First-principles data

| crystal | system | method | remark | result |
|---|---|---|---|---|
| HCl adsorbed on α-cristobalite SiO$_2$(101) with 4.9 NH$_2$ per nm² | molecular adsorbate, areal density 0.61 nm⁻² | CCSD(T)-corrected RPA+rSE//r2SCAN+rVV10 | not checked against measurements; the surface is metastable, as it has a lower form; at best metastable, as a reacted form is lower in r2SCAN+rVV10 | adsorption energy (negative if bound) -0.37 eV |
| Si(OEt)4 adsorbed on bare monoclinic HfO2(-111) | coverage 0.76 per nm², intact | HSE06-D3//r2SCAN+rVV10 | not checked against measurements | adsorption energy (negative if bound) -3.50 eV |
| SiH3Cl adsorbed on Si(100)-(2×1), with one OH and one H on each dimer, and every OH on the same side of the row | coverage 0.85 per nm², intact | r2SCAN+rVV10 | not checked against measurements | adsorption energy (negative if bound) -0.40 eV |
| 1,2,4-triazole adsorbed on amorphous Al2O3 with 7.2 OH per nm² | coverage 0.90 per nm², intact | rev-vdW-DF2//r2SCAN+rVV10 | not checked against measurements; one small patch, and a learned potential made the glass; the surface is metastable, as it has a lower form | adsorption energy (negative if bound) -1.44 eV |
| AlHBr$_2$ on Al/Sc-terminated Al$_3$Sc(111) | - | RPBE//rev-vdW-DF2 | the same calculation in rev-vdW-DF2 missed its lab check; some starts fell apart, so it may be short-lived | adsorption energy (negative if bound) -1.03 eV; formation energy (against Al(s), HBr(g) and H2(g)) -2.66 eV |
| MoOCl$_4$ on the (110) surface of molybdenum precovered with 8.0 chlorine atoms per nm² | 1.12 nm² surface supercell | optB88-vdW//rev-vdW-DF2 | the same calculation in rev-vdW-DF2 missed its lab check on clean surfaces; the layer rearranges into a higher form than its reference, and a lower one may exist; an adsorbed state may be short-lived | adsorption energy (negative if bound) -1.43 eV |
| adsorbed SF$_6$ on β-Si$_3$N$_4$(0001) terminated with 6.0 F plus 6.0 NH per nm² | molecular adsorbate, areal density 0.67 nm⁻² | rev-vdW-DF2//r2SCAN+rVV10 | not checked against measurements | adsorption energy (negative if bound) -0.21 eV |
| adsorbed CO on rutile TiO$_2$(110) after fluorination to 5.2 terminal plus 5.2 bridging F per nm² | molecular adsorbate, areal density 0.87 nm⁻² | r2SCAN+rVV10 | not checked against measurements; depends on the slab's thickness; the surface is metastable, as it has a lower form | adsorption energy (negative if bound) -0.14 eV |
| F* on Ru(0001) with 9.8 pre-adsorbed NH* per nm² | 1.02 nm² surface supercell | optB88-vdW//rev-vdW-DF2 | the same calculation in rev-vdW-DF2 missed its lab check on clean surfaces; the layer rearranges into a higher form than its reference, and a lower one may exist | adsorption energy (negative if bound) -4.26 eV; change in adsorption energy from the clean surface (positive if weaker) -0.01 eV |
| N$_2$ on clean Si$_{0.5}$Ge$_{0.5}$(100), p(2×2) reconstruction with asymmetric (buckled) dimers | molecular adsorbate, areal density 0.82 nm⁻² | RPBE-D3//r2SCAN+rVV10 | the same calculation in r2SCAN+rVV10 missed its lab check; one random arrangement of the alloy | adsorption energy (negative if bound) -0.03 eV |
| CH$_3$CHCH$_2$/Cu(111) | - | r2SCAN+rVV10//rev-vdW-DF2 | the same calculation in rev-vdW-DF2 missed its lab check | adsorption energy (negative if bound) -0.67 eV; formation energy (against CH4(g) and H2(g)) 2.50 eV |
| H$_2$S on GaN(10$\bar{1}$0) with OH on all top Ga sites and H on all top N sites, one per site | molecular adsorbate, areal density 1.01 nm⁻² | rev-vdW-DF2//r2SCAN+rVV10 | not checked against measurements | adsorption energy (negative if bound) -0.37 eV |